DFT results

a hydrogen-like model (on r²SCAN+rVV10's band mass) gives Al on Be's site in Bi2Be2SiO7 (P-421m) (remark: a hydrogen-like estimate) a dopant donor level below the CBM (HSE06) of 0.00 eV and a HSE06 ionization energy of the deepest defect level, measured from the nearer band edge of 0.00 eV.

the study of a defect in HSE06 (with r²SCAN+rVV10's lattice and size correction) predicts that F at the O position in ordered Sr$_{0.5}$Ca$_{0.5}$HfO$_3$ (Pmc2$_1$) has a dopant donor level below the CBM (HSE06) of 0.08 eV, a defect acceptor charge transition level (CTL) relative to E$_V$ from the HSE06 hybrid functional of 5.95 eV and a HSE06 ionization energy of the deepest defect level, measured from the nearer band edge of 0.08 eV.

the study of a defect in HSE06 (with r²SCAN+rVV10's lattice and size correction) predicts that Ga on Zn's site in ZnBeSi2N4 (Pc) has a dopant donor level below the CBM (HSE06) of 0.95 eV, a defect acceptor charge transition level (CTL) relative to E$_V$ from the HSE06 hybrid functional of 5.12 eV and a HSE06 ionization energy of the deepest defect level, measured from the nearer band edge of 0.95 eV.

the study of a defect in HSE06 (on r²SCAN's structures) gives F at the O position in O$_8$PVY$_2$ (I$\bar{4}$m2) a dopant donor level below the CBM (HSE06) of 1.86 eV and a HSE06 ionization energy of the deepest defect level, measured from the nearer band edge of 1.86 eV.

the study of a defect in HSE06 (on r²SCAN's structures) gives F at the O position in ClLuO$_4$W (P4/nmm) a dopant donor level below the CBM (HSE06) of 1.42 eV, a defect acceptor charge transition level (CTL) relative to E$_V$ from the HSE06 hybrid functional of 5.24 eV and a HSE06 ionization energy of the deepest defect level, measured from the nearer band edge of 1.42 eV.

the study of a defect in HSE06 (with r²SCAN's lattice and size correction) gives Ca at the Na position in Na$_3$O$_5$SrTa (P$\bar{1}$) a dopant donor level below the CBM (HSE06) of 0.66 eV, a defect acceptor charge transition level (CTL) relative to E$_V$ from the HSE06 hybrid functional of 5.15 eV and a HSE06 ionization energy of the deepest defect level, measured from the nearer band edge of 0.66 eV.

the study of a defect in HSE06 (on r²SCAN's structures) predicts that Nb at the Hf position in Hf$_3$O$_8$Sn (Pmmm) has a dopant donor level below the CBM (HSE06) of 0.91 eV and a HSE06 ionization energy of the deepest defect level, measured from the nearer band edge of 0.91 eV.

the study of a defect in HSE06 (with r²SCAN's lattice and size correction) gives F at the O position in bismuth orthosilicate (I$\bar{4}$3d) a dopant donor level below the CBM (HSE06) of 1.43 eV, a defect acceptor charge transition level (CTL) relative to E$_V$ from the HSE06 hybrid functional of 3.96 eV and a HSE06 ionization energy of the deepest defect level, measured from the nearer band edge of 1.43 eV.

the study of a defect in HSE06 (on r²SCAN+rVV10's structures) predicts that F at the O position in lithium digermanate (Ccc2) has a dopant donor level below the CBM (HSE06) of 1.31 eV, a defect acceptor charge transition level (CTL) relative to E$_V$ from the HSE06 hybrid functional of 4.05 eV and a HSE06 ionization energy of the deepest defect level, measured from the nearer band edge of 1.31 eV.

the study of a defect in HSE06 (on r²SCAN's structures) gives F on O's site in CsAlO2 (Fd-3m) a dopant donor level below the CBM (HSE06) of 0.88 eV, a defect acceptor charge transition level (CTL) relative to E$_V$ from the HSE06 hybrid functional of 5.29 eV and a HSE06 ionization energy of the deepest defect level, measured from the nearer band edge of 0.88 eV.

the study of a defect in HSE06 (on r²SCAN's structures) predicts that F on O's site in monazite-type BiPO4 (P21/c) has a dopant donor level below the CBM (HSE06) of 0.98 eV, a defect acceptor charge transition level (CTL) relative to E$_V$ from the HSE06 hybrid functional of 4.34 eV and a HSE06 ionization energy of the deepest defect level, measured from the nearer band edge of 0.98 eV.

a hydrogen-like model (on r²SCAN's band mass) gives F at the O position in ordered Mg$_{0.5}$Zn$_{0.5}$O (R$\bar{3}$m) (remark: a hydrogen-like estimate) a dopant donor level below the CBM (HSE06) of 0.02 eV and a HSE06 ionization energy of the deepest defect level, measured from the nearer band edge of 0.02 eV.

the study of a defect in HSE06 (in r²SCAN+rVV10's lattice) predicts that F at the O position in O$_5$PaV (Pnma) has a dopant donor level below the CBM (HSE06) of 1.19 eV, a defect acceptor charge transition level (CTL) relative to E$_V$ from the HSE06 hybrid functional of 3.49 eV and a HSE06 ionization energy of the deepest defect level, measured from the nearer band edge of 1.19 eV.